1. reaction [Co(H$_{2}$O)$_{6}$]²⁺ + H$_{2}$P$_{2}$O$_{7}$²⁻ ⇌ [Co(H$_{2}$P$_{2}$O$_{7}$)(H$_{2}$O)$_{4}$] + 2 H$_{2}$O in aqueous solution, ligand, in any protonation state: pyrophosphate: ωB97M-V/SMD//B3LYP-D4 with 12 explicit outer waters (remark: this method missed its lab check; the method's mean absolute error on like measurements is 1.8 log units) log K for binding at 25 °C 2.8, standard Gibbs free energy of reaction at 25 °C -15.8 kJ mol⁻¹
2. the aqueous equilibrium [Ce(H2O)9]⁴⁺ + H2PO4⁻ ⇌ [Ce(H2PO4)(H2O)8]³⁺ + H2O, ligand, in any protonation state: phosphate: LC-ωPBE-D3(BJ)/SMD//B3LYP-D4 with no outer waters (remark: the same calculation in ωB97M-V/SMD missed its lab check; the method's mean absolute error on like measurements is 8.8 log units) log K for binding at 25 °C 12.0
3. reaction [Al(H$_{2}$O)$_{6}$]³⁺ + C$_{7}$H$_{3}$NO$_{4}$²⁻ ⇌ [Al(C$_{7}$H$_{3}$NO$_{4}$)(H$_{2}$O)$_{3}$]⁺ + 3 H$_{2}$O in aqueous solution, ligand, in any protonation state: dipicolinate: LC-ωPBE-D3(BJ)/SMD//B3LYP-D4 with no outer waters (remark: the same calculation in ωB97M-V/SMD missed its lab check; the method's mean absolute error on like measurements is 8.8 log units) log K for binding at 25 °C 30.0
4. addition of one HO$_{2}$⁻ ligand to [In(HO$_{2}$)$_{2}$(H$_{2}$O)$_{5}$]⁺ in water to form neutral [In(HO$_{2}$)$_{3}$(H$_{2}$O)$_{3}$] with loss of 2 H$_{2}$O, ligand, in any protonation state: peroxide: ωB97M-V/C-PCM//B3LYP-D4 with no outer waters (remark: the same calculation in ωB97M-V/SMD missed its lab check) log K for binding at 25 °C 21.2
5. the aqueous equilibrium [Hg(H2O)6]²⁺ + C2H4NO2⁻ ⇌ [Hg(C2H5NO2)(OH)]⁺ + 5 H2O, ligand, in any protonation state: glycinate: ωB97M-V/SMD//B3LYP-D4 with no outer waters (remark: this method missed its lab check; the method's mean absolute error on like measurements is 8.1 log units) log K for binding at 25 °C 18.8, standard Gibbs free energy of reaction at 25 °C -107.5 kJ mol⁻¹
6. ligand substitution reaction [Fe(H$_{2}$O)$_{6}$]³⁺ + C$_{3}$H$_{4}$N$_{2}$ → [Fe(C$_{3}$H$_{4}$N$_{2}$)(H$_{2}$O)$_{5}$]³⁺ + H$_{2}$O in water, ligand, in any protonation state: imidazole: r2SCAN-D4/SMD//B3LYP-D4 with 12 explicit outer waters (remark: the same calculation in ωB97M-V/SMD missed its lab check; the method's mean absolute error on like measurements is 1.9 log units) log K for binding at 25 °C 3.0
7. Cu(H$_{2}$O)$_{4}$+ + N$_{2}$H$_{4}$ = Cu(N$_{2}$H$_{4}$)(H$_{2}$O)$_{2}$+ + 2 H$_{2}$O (in water), ligand, in any protonation state: hydrazine: PBE0-D3(BJ)/SMD//B3LYP-D4 with no outer waters (remark: the same calculation in ωB97M-V/SMD missed its lab check; the method's mean absolute error on like measurements is 8.8 log units) log K for binding at 25 °C 8.1
8. complexation equilibrium [CoCl(H$_{2}$O)$_{5}$]²⁺ + Cl⁻ ⇌ [CoCl$_{2}$(H$_{2}$O)$_{4}$]⁺ + H$_{2}$O in water: PBE0-D3(BJ)/SMD//B3LYP-D4 with no outer waters (remark: the same calculation in ωB97M-V/SMD missed its lab check; the method's mean absolute error on like measurements is 8.8 log units; a closed shell was kept, though an open one is lower) log K for binding at 25 °C 11.0
9. aqueous complex formation ([Co(H$_{2}$O)$_{6}$]^2+ + C$_{2}$H$_{3}$N$_{4}$^- = [Co(C$_{2}$H$_{3}$N$_{4}$)(H$_{2}$O)$_{5}$]^+ + H$_{2}$O), ligand, in any protonation state: 3-amino-1,2,4-triazole: ωB97M-V/SMD//B3LYP-D4 with no outer waters (remark: this method missed its lab check; the method's mean absolute error on like measurements is 8.1 log units) log K for binding at 25 °C 9.7, standard Gibbs free energy of reaction at 25 °C -55.3 kJ mol⁻¹
10. the aqueous equilibrium [Cr(H2O)6]³⁺ + C2H4NO2⁻ ⇌ [Cr(C2H4NO2)(H2O)4]²⁺ + 2 H2O, ligand, in any protonation state: glycinate: ωB97M-V/SMD//B3LYP-D4 with 12 explicit outer waters (remark: this method missed its lab check; the method's mean absolute error on like measurements is 1.8 log units) log K for binding at 25 °C 10.9, standard Gibbs free energy of reaction at 25 °C -62.4 kJ mol⁻¹
11. [Fe(H$_{2}$O)$_{6}$]³⁺ + C$_{4}$H$_{4}$NO$_{2}$⁻ ⇌ [Fe(C$_{4}$H$_{5}$NO$_{2}$)(OH)(H$_{2}$O)$_{4}$]²⁺ + H$_{2}$O in water, ligand, in any protonation state: succinimidate: r2SCAN-D4/SMD//B3LYP-D4 with no outer waters (remark: the same calculation in ωB97M-V/SMD missed its lab check; the method's mean absolute error on like measurements is 8.8 log units) log K for binding at 25 °C 20.7
12. ligand substitution reaction [In(H$_{2}$O)$_{6}$]³⁺ + C$_{3}$H$_{4}$N$_{2}$ → [In(C$_{3}$H$_{4}$N$_{2}$)(H$_{2}$O)$_{5}$]³⁺ + H$_{2}$O in water, ligand, in any protonation state: imidazole: ωB97M-V/C-PCM//B3LYP-D4 with no outer waters (remark: the same calculation in ωB97M-V/SMD missed its lab check) log K for binding at 25 °C 10.8